La₂MgMnO₆ (space group #12) | r2SCAN+SOC | magnetic anisotropy constant: 0.0044 MJ/m³ | magnetic anisotropy energy: 0.0032 meV per magnetic atom
LuBiO3 (space group R3c), holes | HSE06+SOC | Seebeck coefficient at 900 K (doping 1e+18 per cm³): 856 μV/K | Seebeck coefficient at 900 K (doping 1e+19 per cm³): 658 μV/K | Seebeck coefficient at 900 K (doping 1e+20 per cm³): 459 μV/K | Seebeck coefficient at 900 K (doping 1e+21 per cm³): 260 μV/K
BiAsO₄ (space group #14), native O interstitial, in the growth regime where the defect forms most readily | r2SCAN with HSE06 band edges (remark: further charges may be stable) | formation energy with Fermi level at valence band top (charge +2): 0.56 eV
Mn(IO₃)₂ (space group #4) | r2SCAN+SOC | magnetic anisotropy energy: 0.20 meV per magnetic atom
AlTi4N3 (space group P63/mmc), electrons | HSE06+SOC | highest power factor over relaxation time (300 K): 9.1 ×10¹⁰ W/(m K² s) | highest power factor over relaxation time (600 K): 22 ×10¹⁰ W/(m K² s) | highest power factor over relaxation time (900 K): 32 ×10¹⁰ W/(m K² s)
SrAuAs₂ (space group #63) | r²SCAN | quadrupole coupling size (Au): 155 MHz | highest NQR line (Au): 88.3 MHz
SrBi₂FeO₆ (space group #146) | r2SCAN+U | spin polarisation at Fermi level: -93 %
Ca₉CdO₁₀ (space group #12), Co substituting for Cd | r2SCAN with HSE06 band edges (remark: further charges may be stable) | transition level above valence band (+2/+1): 0.96 eV
CsAg₂SnCl₈ (space group #2) | r2SCAN+rVV10 shifted to the HSE06 gap | direct absorption at 589 nm: 5.7 per μm
InS (space group #160), electrons in the conduction band | HSE06+SOC | highest power factor over relaxation time (300 K): 2.0 ×10¹⁰ W/(m K² s)
BaSrIrSi (space group #160), Mössbauer hyperfine parameters of 193Ir | r2SCAN+rVV10 | quadrupole splitting (Ir): 3.46 mm/s | field gradient Vzz (Ir): 22.4 ×10²¹ V/m² | field gradient's asymmetry (Ir): 0.00
NbAs(001) on a Ni₃C(10-14) substrate | r2SCAN+rVV10 (remark: the work of separation and contact potential missed their lab checks) | work of separation: 2.90 J/m² | contact potential: -0.35 eV
LaBiSe (space group #129) | r2SCAN+rVV10 | energy above hull: 0.0 meV/atom
Ti₂Co₂Sn (space group #65) | r2SCAN+SOC | orbital moments (spins along c, Co): 0.039 μB | orbital moments (spins along c, Sn): 0.000 μB | orbital moments (spins along a, Sn): 0.002 μB
calcite-type ScBO₃ (space group #167), native B interstitial, in the growth regime where the defect forms most readily | r2SCAN with HSE06 band edges | formation energy with Fermi level at valence band top (charge +3): -7.81 eV | formation energy with Fermi level at valence band top (charge +2): -3.19 eV | formation energy with Fermi level at valence band top (charge +1): -0.32 eV | formation energy with Fermi level at valence band top (charge -1): 10.05 eV
BaAl₄S₇ (space group #31), electrons in the conduction band | r2SCAN+SOC | highest power factor over relaxation time (300 K): 7.4 ×10¹⁰ W/(m K² s)
monoclinic HfO₂, Ba–C defect pair (Ba_Hf–C_O) | r²SCAN (remark: Ba_Hf–C_O(-2) is lower with its parts further apart) | binding energy (positive if they attract) (Ba_Hf(-2) + C_O(0) → Ba_Hf–C_O(-2)): 1.49 eV
Sr2MnGaTe5 (space group Cmc21) | r2SCAN+rVV10 | rms displacement at 298 K (Sr, a): 0.109 Å | rms displacement at 298 K (Sr, b): 0.144 Å | rms displacement at 298 K (Sr, c): 0.147 Å | rms displacement at 298 K (Mn, a): 0.127 Å | rms displacement at 298 K (Mn, b): 0.145 Å | rms displacement at 298 K (Mn, c): 0.133 Å
BaAu₂O₄(112) on a cubic ZnS(110) substrate | r2SCAN+rVV10 | work of separation: 1.16 J/m² | interface dipole: -0.09 eV
MnNbSe₄ (space group #12) | r2SCAN+SOC | orbital moments (spins along [1 0 0.72], Mn): 0.028 μB | orbital moments (spins along [1 0 0.72], Nb): -0.015 μB | orbital moments (spins along b, Mn): 0.027 μB
Pm-3m CsPbF3(100) on I-42d CdSiAs2(110) | r2SCAN+rVV10 with HSE06 band edges (remark: this method missed its lab check) | conduction offset (film less substrate): 0.06 eV
Cu₃TaS₄(100) on a Cu₂ZnSnS₄(001) substrate | r2SCAN+rVV10 | work of separation: 0.84 J/m² | interface dipole: -0.10 eV
Sc₃IrAl₃Ge₂ (space group #189) | r²SCAN | quadrupole coupling size (Ir): 29.5 MHz | highest NQR line (Ir): 14.8 MHz
double perovskite Ba₂YSbO₆, Y vacancy defect | r2SCAN with HSE06 band edges | unpaired electrons (charge 0): 1 | unpaired electrons (charge -1): 0.00
wurtzite-stannite Cu₂CdSiS₄, structure from r2SCAN relaxation | G0W0@r2SCAN, plus r2SCAN's shift by spin-orbit coupling | calculated least direct gap: 2.34 eV; vs observed: band gap 2.45 eV (orthorhombic)
TiN(001) on N-ended Ta2N(0001) (ε-Fe2N structure) | r2SCAN+rVV10 | contact angle: 67 degrees
MnPdCuAu (space group #119) | r2SCAN+SOC | orbital moments (spins along c, Mn): 0.013 μB | orbital moments (spins along a, Mn): 0.009 μB
V₄AuGa (space group #65), Mössbauer hyperfine parameters of 197Au | r²SCAN | quadrupole splitting (Au): -1.70 mm/s | field gradient Vzz (Au): -16.0 ×10²¹ V/m² | field gradient's asymmetry (Au): 0.02
In₀.₅Al₀.₅As₀.₈₇₅P₀.₁₂₅/AlP₁₋ₓSbₓ (x = 0.5625), strained to InP (001) | HSE06+SOC (remark: the electron barrier from the first layer into the second and hole barrier from the first layer into the second missed their lab checks) | electron barrier from the first layer into the second: 0.210 eV
a-Al₀.₉Nd₀.₁O₁.₀₉N₀.₂₇ in contact with SiGe | r²SCAN (remark: a learned potential made the glass; this method failed its lab check) | insulator density: 3.512 g/cm³ | insulator's optical permittivity: 3.167
Y₂CoOs₃ (space group #166) | r2SCAN+SOC | orbital moments (spins along c, Y): -0.017 μB | orbital moments (spins along a, Y): -0.007 μB
Ba₃NiOs₂O₉ (space group #164), Mössbauer hyperfine parameters of 189Os | r²SCAN | quadrupole coupling (Os): -0.69 mm/s | field gradient Vzz (Os): -0.97 ×10²¹ V/m² | field gradient's asymmetry (Os): 0.00